DFT results

PBEsol, at the excited state's structure gives YBO3 [Cmcm] a Ce³⁺ 5d level depth below the CBM of 0.86 eV. r2SCAN predicts that the (221) surface of Gd3CuO6 [Cmc21] has a specific surface energy of 0.98 J/m2. r2SCAN predicts that manganese zirconium nitride (MnZr2N3) [Immm, No. 71] (spin-paired calculation) has an atomic volume of 10.9 Å³ per atom. r2SCAN+rVV10 gives HgPt2S3 [P-3m1] a ρ_calc of 10.04 g cm⁻³, a formation energy with respect to competing phases of -19 meV/atom, a cohesive energy of 4.15 eV per atom and a total density of states (TDOS) at EF of 0.09 per eV per atom. r2SCAN+rVV10 predicts that the columbite-type magnesium metaniobate(310) surface has a specific surface energy of 1.44 J/m2. r2SCAN gives Rb3As (trirubidium arsenide) [P63/mmc, No. 194] a ρ_calc of 3.20 g cm⁻³, a formation energy with respect to competing phases of -74 meV/atom and a cohesive energy of 1.68 eV per atom. r2SCAN+U predicts that Cu15Mg8GeO32 [P1, No. 1] has a shear elastic modulus of 30 GPa and a Young's modulus E of 81 GPa. HSE06 gives Sb3AsTe6 [Pmc21] a theoretical minimum direct band gap of 0.76 eV and a theoretical energy gap including spin-orbit interaction of 0.52 eV. r2SCAN+U predicts that WP2O7 [Pa-3, No. 205] has a net spin moment of 0.00 μB/atom. a search for surface states (r2SCAN) gives tetragonal yttrium digermanate a theoretical Eg(surface, semilocal) of 4.18 eV. r2SCAN predicts that Cu16NiFe7Sn8Se32 [Cm, No. 8] has an atomic volume of 22.9 Å³ per atom. r2SCAN predicts that VPd5 [Cmmm] has a largest atomic magnetic moment of 1.59 μB, a magnetization of 0.00 T, a magnitude of the spin polarization at the Fermi level of 0.00 % and an energy gain of the FM state over the most stable alternative spin configuration of -16 meV per magnetic atom. r2SCAN gives erbium chromium carbide (Er2Cr2C3) [C2/m, No. 12] a shear elastic modulus of 83 GPa and a Young's modulus E of 212 GPa. G0W0 from r2SCAN (with r2SCAN's spin-orbit coupling added) predicts that Li3Mg5GeSb3 [R3m, No. 160] has a theoretical minimum direct band gap (G0W0+SOC) of 1.86 eV and a theoretical ΔEg (direct minus fundamental, SOC-corrected G0W0) of 0.50 eV. r2SCAN+D4 predicts that hafnium tantalum selenide (HfTaSe) [P4/nmm, No. 129] has a ρ_calc of 12.03 g cm⁻³, a formation energy with respect to competing phases of 35 meV/atom and a total density of states (TDOS) at EF of 0.65 per eV per atom. r2SCAN predicts that strontium hafnium oxide (Sr2Hf3O8) [C2/m, No. 12] has an electronic part of the relative permittivity (εel) of 3.53, a frequency of the lowest Γ-point optical mode of 89 cm^-1 and an ω_max(Γ) with LO–TO splitting of 662 cm^-1. r2SCAN gives the (201) surface plane of neodymium palladium germanide (NdPd2Ge) [Pnma, No. 62] a specific surface energy of 1.18 J/m2. r2SCAN+rVV10 gives potassium lithium telluride (KLiTe2) [I-4m2, No. 119] a net spin moment of 0.00 μB/atom. r2SCAN gives MgTi2Rh3 intermetallic [P4/mmm, No. 123] a net spin moment of 0.00 μB/atom. HSEsol predicts that Ba15Zr4Ti12SnO48 [Cm, No. 8] has a net spin moment of 0.00 μB/atom. r2SCAN predicts that Mn5Ni8Sn3 intermetallic [R-3m, No. 166] has a ρ_calc of 8.55 g cm⁻³, a formation energy with respect to competing phases of 22 meV/atom, a cohesive energy of 4.19 eV per atom and a total density of states (TDOS) at EF of 0.56 per eV per atom. r2SCAN gives a neutral Ag vacancy in Ag3In(PO4)2 [C2/m] (Ag-rich) a formation energy of 0.80 eV. the study of adsorption in HSE06 (starting from r2SCAN's structures) gives the (131) surface plane of zirconium nickel silicide (ZrNiSi2) [Cmcm, No. 63] an E_ads(H) from HSE06 of -0.28 eV. an optimally tuned hybrid with spin-orbit coupling predicts that Ag3AsS4 (silver tetrathioarsenate) [Pmn21, No. 31] has a theoretical energy gap of 1.74 eV.